| Formula | Case | Functional | Remark | Result |
|---|---|---|---|---|
| O vacancy decorated with 2 Cl near the interface of amorphous SiO$_2$ on amorphous InGaZnO$_4$ (model no. 2) | 1.2 Å into the amorphous InGaZnO4 from interface 1 | TASK | one site in one model; includes a wider rearrangement of the stack; the same calculation in HSE06 missed its lab check | ε(+2/0) − E$_{VBM}$, a-InGaZnO$_4$ 0.26 eV |
| O vacancy decorated with NH near the interface of amorphous Al$_2$O$_3$ on amorphous InGaZnO$_4$ | 2.4 Å into the amorphous InGaZnO4 from interface 1 | HISS | one site in one model; the same calculation in HSE06 missed its lab check | ε(+2/0) − E$_{VBM}$, a-InGaZnO$_4$ 1.58 eV |
| V_O + 2 H near the a-HfO$_2$/a-InGaZnO$_4$ interface | 0.0 Å into the amorphous HfO2 from interface 1 | hybrid DFT (HSE06) | one site in one model; one charge is only metastable; the glass itself may hold the carrier; the passivant doesn't stay bonded at the defect; the defect moves or rebonds away from this site; includes a wider rearrangement of the stack; this method missed its lab check | ε(+3/+2) − E$_{VBM}$, a-InGaZnO$_4$ 2.63 eV |